When non-crystalline AlScON (35.1 at.% Al, 8.8 at.% Sc, 36.4 at.% O and 19.6 at.% N) is calculated with r2SCAN+rVV10 (remark: a learned potential made the glass), the isochoric specific heat capacity from harmonic phonons at 100 K is 0.213 J/g·K, the isochoric specific heat capacity from harmonic phonons at 150 K is 0.381 J/g·K, the isochoric specific heat capacity from harmonic phonons at 200 K is 0.529 J/g·K, the isochoric specific heat capacity from harmonic phonons at 250 K is 0.650 J/g·K, the isochoric specific heat capacity from harmonic phonons at 300 K is 0.745 J/g·K and the isochoric specific heat capacity from harmonic phonons at 400 K is 0.874 J/g·K.
When non-crystalline hafnium barium aluminum oxide (Hf0.79Ba0.12Al0.09O1.835) is calculated with r2SCAN+rVV10 (remark: a learned potential made the glass), the mean Born effective charge (BEC) on aluminum atoms is 2.86 e, the mean Born effective charge (BEC) on barium atoms is 2.85 e, the mean Born effective charge (BEC) on hafnium atoms is 4.83 e and the mean Born effective charge (BEC) on oxygen atoms is -2.40 e.
We ran hybrid DFT (HSE06) on Nb on Hf's site in amorphous HfSiO4 (mean over sites) (remark: this method missed its lab check; a learned potential made the glass) and found that its vertical (Franck–Condon) +1 → 0 transition level above the VBM is 5.12 eV, its E_C − E_t, vertical transition +1 → 0 is 0.82 eV, its vertical (Franck–Condon) 0 → +1 transition level above the VBM is 2.45 eV, its E_C − E_t, vertical transition 0 → +1 is 3.49 eV, its vertical (Franck–Condon) -1 → 0 transition level above the VBM is 3.55 eV and its E_C − E_t, vertical transition -1 → 0 is 2.38 eV.
We ran r2SCAN+rVV10 on non-crystalline HfAlSiON (26.9 at.% Hf, 6.7 at.% Al, 5.9 at.% Si, 30.3 at.% O and 30.3 at.% N) (remark: a learned potential made the glass; this method failed its lab check; its conductivities tend to be low) and found that its k_AF (T = 100 K) is 0.340 W/mK, its k_AF (T = 150 K) is 0.471 W/mK, its k_AF (T = 200 K) is 0.578 W/mK, its k_AF (T = 250 K) is 0.661 W/mK, its k_AF (T = 400 K) is 0.805 W/mK and its k_AF (T = 500 K) is 0.853 W/mK.
When amorphous Hf42Al22La19Zr17 oxide is calculated with r2SCAN+rVV10 (remark: a learned potential made the glass), the isochoric specific heat capacity from harmonic phonons at 500 K is 0.409 J/g·K and the isochoric specific heat capacity from harmonic phonons at 600 K is 0.423 J/g·K.
When amorphous Zr30Cu20Ni20Nb15Ti15 is calculated with DFT (r2SCAN) (remark: a learned potential made the glass), the ρ is 7.28 g cm⁻³.
When amorphous Zr79Si21 is calculated with DFT (r2SCAN) (remark: a learned potential made the glass), the isochoric specific heat capacity from harmonic phonons at 100 K is 0.203 J/g·K, the isochoric specific heat capacity from harmonic phonons at 150 K is 0.254 J/g·K, the isochoric specific heat capacity from harmonic phonons at 200 K is 0.278 J/g·K, the isochoric specific heat capacity from harmonic phonons at 250 K is 0.292 J/g·K, the isochoric specific heat capacity from harmonic phonons at 300 K is 0.300 J/g·K and the isochoric specific heat capacity from harmonic phonons at 400 K is 0.308 J/g·K.
When non-crystalline SiCaON (24 at.% Si, 15.4 at.% Ca, 55.2 at.% O and 5.5 at.% N) is calculated with r2SCAN with HSE06's shift (remark: a learned potential made the glass), the calculated E_Tauc is 6.003 eV and the refractive index n at λ = 633 nm is 1.638.